Simulation summary

Mg6Ga3SiGe2 [C2] by r2SCAN meta-GGA => mean density of states in a window of roughly ±0.4 eV centred on EF 0.180 states/eV per atom, Hill shear modulus 37.67 GPa, Hill Young's modulus EH 93.60 GPa, highest phonon frequency at q = 0 for the cell used in the calculation 326.4 cm^-1, alloy formation enthalpy from the Amm2 parent compounds Mg2GaSi and Mg2GaGe 0.182 meV/atom, Poisson's ratio from the Hill-averaged bulk and shear moduli 0.242
PbMn3 [Cmcm] by GGA-PBEsol => enthalpy of formation 0.42 eV per atom
Nb3Se2Te4 [P3m1], at 4 GPa by r2SCAN+rVV10 => mean density of states in a window of roughly ±0.2 eV centred on EF 0.933 states/eV per atom
CsInI2 [C2/c] by GGA-PBEsol => volume per atom 48.7 Å³/atom
HfMgF6 [C2/m] by rev-vdW-DF2 => electron effective mass m* 0.58 m0
Sr2P2O2S3 [C2/m] by r2SCAN meta-GGA => volumetric mass density 3.443 g/cc, average nearest-neighbor distance 2.107 Å, cell length a 12.88 Å, unit-cell parameter b 3.720 Å, c lattice constant 9.275 Å, angle β between the conventional lattice vectors a and c 127.5 degrees
Cu3Au-type SnNi3, +1.6% [001] uniaxial strain by PET-OMAD-S (machine-learned potential) (remark: without LO-TO splitting) => ω_max(Γ) 257 cm^-1
BeAg2I3Br [Cm] by GFN1-xTB (tight binding) => compression modulus 19 GPa
CrTiSe2 [P-31m] by HSE06 hybrid DFT (remark: doubtful) => net magnetic moment μ 0.63 μB per atom
ordered Ba1.5SrCa0.5SiCl2 [C2] by r2SCAN meta-GGA => mean Ba–neighbor distance (6 nearest neighbors) 3.283 Å, mean Ca–neighbor distance (6 nearest neighbors) 3.038 Å
Cu2CdSiSe4 [I-42m] by MACE-MPA-0 (machine-learned potential) => Hill shear modulus 20.83 GPa, Hill Young's modulus EH 55.77 GPa, C11 77.55 GPa, C12 52.24 GPa, C13 47.54 GPa, C33 70.14 GPa
Rb2HOBr [P2_1/m], +1% [001] uniaxial strain by r2SCAN meta-GGA => strain energy Es 0.186 meV/atom, uniaxial stress (tension positive) 0.227 GPa
OsOCl2 [Immm] by DFT-LDA (remark: doubtful: it includes the strain energy of another functional's geometry) => enthalpy of formation -0.95 eV per atom
MnTa5 [P4/mmm] by GGA-PBEsol => mean density of states in a window of roughly ±0.2 eV centred on EF 0.867 states/eV per atom, Hill shear modulus 76.58 GPa, Hill Young's modulus EH 205.9 GPa, C11 336.5 GPa, C12 159.2 GPa, C13 171.8 GPa
Cs2RbGaF6 [R-3] by SevenNet-0 (machine-learned potential) => Hill shear modulus 13.57 GPa, Hill Young's modulus EH 35.58 GPa, C11 48.17 GPa, C12 20.61 GPa, C13 25.12 GPa, C33 44.36 GPa
ordered Sc3Al0.5Ga0.5N [Fm-3m] by optB88-vdW => mean density of states in a window of roughly ±0.2 eV centred on EF 0.481 states/eV per atom
AuK5I3Br [Cm] by PET-OMAD-S (machine-learned potential) => Hill shear modulus 5.79 GPa, Hill Young's modulus EH 14.90 GPa, highest phonon frequency at q = 0 for the cell used in the calculation 125.8 cm^-1, alloy formation enthalpy from the C2/m parent compounds K5AuI4 and K5AuBr4 3.237 meV/atom, Poisson's ratio from the Hill-averaged bulk and shear moduli 0.286, longitudinal sound speed in the polycrystalline material 2.336 km/s
Ni3La2Si [P-6m2] by r2SCAN meta-GGA => ρ(300 K) 39.2 micro-ohm cm
Sr2CN2F2 [P-3m1], -1% [1-100] uniaxial strain by GGA-PBEsol (remark: without LO-TO splitting) => ω_max(Γ) 2102 cm^-1
GaBaSi [P-6m2] by HSE12 => volume per atom 26.7 Å³/atom
NiPTe [P3m1] by HSE06 hybrid DFT => mean density of states in a window of roughly ±0.2 eV centred on EF 0.325 states/eV per atom, Fermi-surface average of vF 8.510 10⁵ m/s
Cs2SN2 [R-3m] by HSE06 hybrid DFT => calculated band-gap energy 2.15 eV
Sc4C2SbP [P-6m2] by DFT-LDA => volume per atom 15.9 Å³/atom
Cd7Se6Te [R3m] by Stillinger-Weber (force field) => C44 26.75 GPa, Poisson's ratio from the Hill-averaged bulk and shear moduli 0.265, longitudinal sound speed in the polycrystalline material 3.926 km/s, polycrystalline shear wave velocity 2.221 km/s, ΘD (elastic) 240.8 K
Mo5Al [Cmmm] by GGA-PBEsol => ΘD (elastic) 434.1 K
AlBN2 [Pmc2_1] by GGA-PBEsol => wavenumber of the lowest-lying optical phonon at the Brillouin zone centre (negative if imaginary) 251.3 cm^-1, κl,avg (300 K) 72.80 W m-1 K-1, average κL at 300 K (isotopically pure) 73.98 W m-1 K-1
In3GaAs4 [Pmm2] by HISS => volume per atom 26.4 Å³/atom
Ba2ZnAgN [P4/mmm] by SevenNet-0 (machine-learned potential) => C44 18.58 GPa, Poisson's ratio from the Hill-averaged bulk and shear moduli 0.308, longitudinal sound speed in the polycrystalline material 3.342 km/s, polycrystalline shear wave velocity 1.759 km/s, ΘD (elastic) 195.7 K
WZrB4 [Immm] by PBEsol+SOC => mean density of states in a window of roughly ±0.2 eV centred on EF 0.275 states/eV per atom
IrPd3Cu4 [P4/mmm] by r2SCAN meta-GGA => volume per atom 13.2 Å³/atom
Ta3Mn3Ir3Al2Tl [Imm2], -2.25% biaxial strain in the (001) plane by PET-OMat-S (machine-learned potential) => wavenumber of the lowest-lying optical phonon at the Brillouin zone centre (negative if imaginary) 98.49 cm^-1
MnHfCl6 [R-3] by GGA-PBEsol (remark: doubtful) => electron effective mass m* 1.25 m0